Computed values

tetragonal La2ScAlO6 [I4/m, no. 87]
functional: HSE06
calculated electronic band gap: 4.93 eV

Zr2N2O [I4/mmm]
functional: GW (G₀W₀@HSE06)
calculated electronic band gap: 3.13 eV

monoclinic AsOFCl2 [P2_1/c, no. 14]
functional: vdW-DF-C09
calculated electronic band gap: 3.22 eV

hexagonal Mn6BGe2 [P-62m, no. 189], +1.5% strain along the [11-20] axis, no transverse cell relaxation
functional: PBEsol
calculated electronic band gap: 0.00 eV